CsKSe (P4/nmm)
functional: DFT (PBEsol)
elastic constant C13: 12.85 GPa
elastic constant C33: 28.13 GPa
elastic constant C44: 5.97 GPa
median energy of the optical transitions: 5.098 eV
Poisson's ratio (Hill average): 0.308
longitudinal speed of sound in a polycrystal: 2.642 km/s